Calculated properties

1. Zr2GaP in R-3m: PET-MAD-S 1.6 (machine-learned potential) energy of formation -1.03 eV/atom
2. CaNiGeSi2 in I4mm: PET-OMat-S (machine-learned potential) energy of formation -0.46 eV/atom
3. LuRhH6 in R-3m: LDA energy of formation -0.51 eV/atom
4. Ti2Pt2SnSi in R3m: LDA (remark: doubtful: it includes the strain energy of another functional's geometry) energy of formation -0.89 eV/atom
5. Mg2PdAg in P4/mmm: LDA energy of formation -0.51 eV/atom
6. Ba2CaPbS4 in P2/m: optPBE-vdW energy of formation -1.91 eV/atom
7. MgCdSe2 in R3m: optB88-vdW (remark: doubtful: it includes the strain energy of another functional's geometry) energy of formation -0.97 eV/atom
8. K2CaGeO4 in I-4: BEEF-vdW energy of formation -2.14 eV/atom
9. La2Al2Se3S in Pm: PBEsol energy of formation -1.39 eV/atom
10. CdGeTeO6 in P312: PBEsol energy of formation -1.35 eV/atom
11. wurtzite-derived Mg2PN3: LDA energy of formation -1.28 eV/atom
12. RbLiZnO2 in C2/m: LDA (remark: doubtful: it includes the strain energy of another functional's geometry) energy of formation -1.76 eV/atom
13. CdZn3Te4 in Pmm2: MACE-MPA-0 (machine-learned potential) energy of formation -0.49 eV/atom
14. BaCaGe4O10 in P1: LDA (remark: doubtful: it includes the strain energy of another functional's geometry) energy of formation -2.36 eV/atom
15. Zn2Cd2STe3 in C2: HSE06 energy of formation -0.65 eV/atom
16. BaCu2HfS4 in I222: r2SCAN energy of formation -1.36 eV/atom
17. tantalum diarsenide (TaAs2) in P6422: HSE06 energy of formation -0.16 eV/atom
18. MgTaCu2 in Fm-3m: LDA energy of formation 0.11 eV/atom
19. NbTiC in P4/nmm: mBEEF energy of formation -0.51 eV/atom
20. Rb2Li2OBr2 in I4/mmm: MACE-MPA-0 (machine-learned potential) energy of formation -1.57 eV/atom
21. Ta2MoWS8 in P1: r2SCAN (remark: doubtful: it includes the strain energy of another functional's geometry) energy of formation -1.06 eV/atom
22. Ge7S5SeTe in R3m: r2SCAN (remark: doubtful: it relaxed to a cell whose proportions differ from the given one's by over 8%) energy of formation -0.15 eV/atom
23. BeCu2PbSe4 in I-42m: PET-OMAD-S (machine-learned potential) energy of formation -0.31 eV/atom
24. PdPt2Te3Se3 in R3: LDA (remark: doubtful: it includes the strain energy of another functional's geometry) energy of formation -0.39 eV/atom
25. CrFeCoSi in F-43m: r2SCAN energy of formation -0.18 eV/atom
26. B4AsP3 in P-43m: RPA@r2SCAN energy of formation -0.41 eV/atom
27. LuNi4Al in F-43m: rMS-RPBEl energy of formation -0.46 eV/atom
28. Pb2Zn3CdO6 in C2: HSE06 energy of formation -1.10 eV/atom
29. Hf2CrN3 in Immm: MACE-MPA-0 (machine-learned potential) energy of formation -1.33 eV/atom
30. Au4CuGa in Cmmm: optB86b-vdW (remark: doubtful: it includes the strain energy of another functional's geometry) energy of formation -0.09 eV/atom
31. Ca2LaNbO6 in I4/m: HSE06 energy of formation -3.05 eV/atom
32. lutetium orthotantalate (LuTaO4) in I41/a: HSE06 (remark: doubtful: it includes the strain energy of another functional's geometry) energy of formation -3.34 eV/atom